First-principles data

monoclinic InAl2NAs2 in Cm
functional: DFT-r2SCAN
lowest optical phonon at the zone centre (negative if imaginary): 72.66 cm⁻¹

orthorhombic Sc2SiO5 in Cmc21
functional: rigid-ion Morse (force field)
lowest optical phonon at the zone centre (negative if imaginary): 128.3 cm⁻¹

Sc2Ni2Si in Immm, -1.5% biaxial strain in the (001) plane
functional: DFT-HSE06
lowest optical phonon at the zone centre (negative if imaginary): 165.3 cm⁻¹

gupeiite (Fe3Si), under uniaxial strain of -0.8% in the [001] direction
functional: DFT-HSE06
remark: doubtful
lowest optical phonon at the zone centre (negative if imaginary): -173.9 cm⁻¹

tetragonal Zn2GaPN4 in I-4, (001) biaxial strain, ε = +3%
functional: DFT-PBEsol
lowest optical phonon at the zone centre (negative if imaginary): 166.0 cm⁻¹

monoclinic GaAl5P5As in Cm, (001) biaxial strain, ε = -2%
functional: DFT-PBEsol
lowest optical phonon at the zone centre (negative if imaginary): 76.32 cm⁻¹
mean electronic relative permittivity: 8.862
long-wavelength refractive index (mean over directions): 2.977

rhombohedral MgZn4SeTe4 in R3m
functional: DFT-PBEsol
lowest optical phonon at the zone centre (negative if imaginary): 25.74 cm⁻¹

cubic Ba2ScAuO6 in Fm-3m
functional: DFT-r2SCAN
lowest optical phonon at the zone centre (negative if imaginary): 120.6 cm⁻¹
mean electronic relative permittivity: 5.913
long-wavelength refractive index (mean over directions): 2.432
birefringence (extraordinary less ordinary index): 0.000

tetragonal Ni4Zn3Al in I4/mmm
functional: DFT-PBEsol
lowest optical phonon at the zone centre (negative if imaginary): 161.6 cm⁻¹

hexagonal Rh2Zn4GeSi in P-6m2
functional: MACE-MPA-0 (machine-learned potential)
lowest optical phonon at the zone centre (negative if imaginary): 74.26 cm⁻¹

rhombohedral WV2TaC4 in R3m
functional: DFT-PBEsol
lowest optical phonon at the zone centre (negative if imaginary): 74.46 cm⁻¹

tetragonal Hg4SSeTe2 in I-42m, under uniaxial strain of -1.2% in the [110] direction
functional: Stillinger-Weber (force field)
lowest optical phonon at the zone centre (negative if imaginary): 56.99 cm⁻¹